DFT results

PBEsol on HSE06 geometries run on alpha-aluminium oxide, chlorine substituting for oxygen next to zirconium substituting for aluminum, charge +1, spin 1/2, about C1 symmetry, nucleus: O with 3 Al at 1.83 to 1.95 Å and 1 Zr at 2.09 Å, 2.09 Å from the atom with the most spin finished: isotropic part of the ¹⁷O hyperfine tensor = -3.65 MHz, anisotropic ¹⁷O hyperfine coupling constant b (A∥ = a + 2b) = -5.81 MHz, oxygen-17 quadrupole coupling constant (QCC) = -2.45 MHz, local spin population from Voronoi analysis = 0.062 electrons
DD-PBE0 on HSE06 geometries run on o-hafnium dioxide (space group Pca2_1, orthorhombic), aluminum substituting for hafnium next to yttrium substituting for hafnium, charge -1, spin 1/2, about C1 symmetry, nucleus: O with 1 Al at 1.90 Å, 1 Hf at 2.29 Å and 1 Y at 2.56 Å, with the most spin (remark: this charge is never the stable one; the electron may be partly the host's own) finished: isotropic part of the ¹⁷O hyperfine tensor = -47.8 MHz, anisotropic ¹⁷O hyperfine coupling constant b (A∥ = a + 2b) = -106 MHz, oxygen-17 quadrupole coupling constant (QCC) = -11.2 MHz, local spin population from Voronoi analysis = 0.690 electrons
PBEsol on HSE06 geometries run on ordered Hf0.5Zr0.5O2 (space group Pc, monoclinic), aluminum substituting for hafnium next to tantalum substituting for hafnium, polar orthorhombic phase, Hf and Zr in alternate (001) planes, charge -1, spin 1/2, about C1 symmetry, nucleus: O with 1 Ta at 2.11 Å, 2 Zr at 2.13 to 2.27 Å and 1 Hf at 2.27 Å, 2.11 Å from the atom with the most spin finished: isotropic part of the ¹⁷O hyperfine tensor = 1.66 MHz, anisotropic ¹⁷O hyperfine coupling constant b (A∥ = a + 2b) = -3.01 MHz, oxygen-17 quadrupole coupling constant (QCC) = 0.94 MHz, local spin population from Voronoi analysis = 0.039 electrons